Calculated properties

| Compound | Symmetry | Case | Method | Volume per atom [Å^3/atom] |
|---|---|---|---|---|
| trigonal Co2AlGe2 | P-3m1, No. 164 | (0001) plane strained biaxially by +1% | HSEsol+SOC | 12.9 |
| trigonal V6CN2 | P-31m, No. 162 | - | LDA | 10.2 |